amorphous SiO2 with 4.1 OH/nm², band of the Ru-C stretch of CH bonded to two C and Ru (the higher in wavenumber of 2 such; 2 modes per cell) at the reacting site before the step O-H* + O-Ru(EtCp)* → (O)2Ru* + EtCpH (earlier: Ru(EtCp)(dmpd) binds at O-H and loses dmpd as Hdmpd; dmpd = 2,4-dimethylpentadienyl), computational cell 1.5 nm² in area by rev-vdW-DF2 (remark: such values missed their lab check in r2SCAN+rVV10; one small patch, and a learned potential made the glass; less sure, as it couples to atoms that were held) -> harmonic freq. (intensity-weighted avg.) 483 cm-1
pristine Ir(111) slab, band of the skeletal bend at C bonded to three C (mixed with the skeletal bend at CH bonded to two C and Ir; skeletal bend at CH bonded to two C and Pt; one mode per cell) at the reacting site after the step Pt(MeCp)Me3 → Pt(MeCp)Me2* + Me*, computational cell 1.0 nm² in area by PBEsol (remark: such values missed their lab check in r2SCAN+rVV10; other bonds also changed, which the equation doesn't show; the product may have lower forms) -> harmonic frequency ω 364 cm-1
bare W(110), band of the wag of CH2 bonded to C and Ru (2 modes per cell) at the reacting site after the step Ru(dmbd)(CO)3 → Ru(dmbd)(CO)2* + CO* (dmbd = 2,3-dimethylbutadiene), 1.1 nm² cell by PBEsol (remark: such values missed their lab check in r2SCAN+rVV10; the product may have lower forms) -> harmonic freq. (intensity-weighted avg.) 901 cm-1
wurtzite AlN, nitrogen self-interstitial neighboring boron substituting for aluminum, charge +3, Cs symmetry, local vibrational mode: the highest of 5, shared by the defect's N and B by r2SCAN (remark: the structure may be metastable in r2SCAN) -> harmonic frequency ω 1366 cm-1, harmonic vibrational frequency with the defect's ¹⁴N replaced by ¹⁵N 1338 cm-1, ω_harm (defect B: ¹¹B → ¹⁰B) 1376 cm-1, harmonic vibrational wavenumber after ¹⁴N → ¹⁵N isotopic substitution of one N atom 1.30 Å from the defect's N 1357 cm-1
bare Ru(0001), band of the skeletal bend at C bonded to O, two Ru and W (mixed with the skeletal bend at C bonded to O and W; skeletal bend at W bonded to five C and four Ru; the highest in wavenumber of 3 such; one mode per cell) at the reacting site after the step W(CO)6 → W(CO)5* + CO*, 1.0 nm² cell by rev-vdW-DF2 (remark: such values missed their lab check in r2SCAN+rVV10; the product may have lower forms) -> harmonic frequency ω 507 cm-1
amorphous InGaZnO4 with 6.9 OH/nm², band of the bend of OH bonded to two Zn (mixed with the twist of SiH2 bonded to two O; the higher in wavenumber of 2 such; one mode per cell) at the reacting site after the step O-H* + O-SiH2(NEt2)* → (O)2SiH2* + HNEt2 (earlier: SiH2(NEt2)2 binds at O-H and loses NEt2 as HNEt2), computational cell 1.2 nm² in area by PBEsol (remark: such values missed their lab check in r2SCAN+rVV10; one small patch, and a learned potential made the glass; the product may have lower forms) -> harmonic frequency ω 750 cm-1
clean monoclinic HfO2(-111) surface, band of the rock of CH3 bonded to N (mixed with the antisymmetric N-C stretch of CH3 bonded to N; the 3rd highest in wavenumber of 3 such; 5 modes per cell) at the reacting site after the step SiMe2(NMe2)2 → SiMe2(NMe2)* + NMe2*, computational cell 1.3 nm² in area by PBEsol (remark: such values missed their lab check in r2SCAN+rVV10; the product may have lower forms) -> harmonic freq. (intensity-weighted avg.) 1085 cm-1
β-phase Si3N4 (0001) surface with areal densities of 6.0 NH2/nm² and 6.0 NH/nm², band of the Si-N stretch of NH2 bonded to Si (mixed with the motion of the slab's own bonds; 7 modes per cell) at the reacting site before the step N-H* + HfI4 → N-HfI3* + HI, computational cell 1.5 nm² in area by rev-vdW-DF2 (remark: such values missed their lab check in r2SCAN+rVV10) -> harmonic freq. (intensity-weighted avg.) 809 cm-1
bare Mo(110), band of the C-H stretch of CH3 bonded to Ga and Mo (the lower in wavenumber of 2 such; one mode per cell) at the reacting site after the step GaMe3 → GaMe2* + Me*, 1.1 nm² cell by r2SCAN+rVV10 (remark: such values missed their lab check in r2SCAN+rVV10; the product may have lower forms) -> harmonic frequency ω 2835 cm-1, anharmonic frequency (Morse estimate) 2703 cm-1, harmonic freq. (deuterated, H → D) 2058 cm-1
C [Fd-3m], carbon self-interstitial neighboring tin on a lattice site, charge -1, Cs symmetry, local vibrational mode: the 3rd highest of 5 found about its light atoms, mostly of atoms other than the defect's C by HSE06 at r2SCAN's lattice (remark: the defect has a further local mode, which wasn't calculated) -> harmonic frequency ω 1526 cm-1
(2×1) Si(001) with H termination everywhere else, band of the antisymmetric Si-C stretch of C bonded to four Si (mixed with the rock of SiH2 bonded to C and Cl; the higher in wavenumber of 2 such; one mode per cell) at the reacting site after the step SiH2Cl2(g) → SiH2Cl* + Cl* (at the two atoms of one dimer (bare Si and bare C)), computational cell 2.4 nm² in area by PBEsol (remark: the product may have lower forms) -> harmonic frequency ω 615 cm-1
theta-Al2O3, hydrogen at an interstitial site neighboring hafnium substituting for aluminum, charge 0, Cs symmetry, local vibrational mode: the 3rd highest of 3 by r2SCAN -> harmonic frequency ω 1353 cm-1, harmonic mode frequency ω (100-site supercell, Brillouin zone sampled at one point) 1359 cm-1, harmonic vibrational frequency of the deuterated defect (H → D) 978 cm-1
diamond-cubic Ge [Fd-3m], oxygen at an interstitial site neighboring aluminum on a lattice site, at the measured lattice, charge -1, Cs symmetry, local vibrational mode: the 2nd highest of 4 by RPBE -> harmonic mode frequency ω (64-site supercell, Brillouin zone sampled at one point) 518 cm-1
bare InP(110), band of the symmetric Mo-O stretch of O bonded to In and Mo (one mode per cell) at the reacting site after the step MoO2Cl2 → MoO2Cl* + Cl*, 1.5 nm² cell by PBEsol (remark: the product may have lower forms) -> harmonic frequency ω 895 cm-1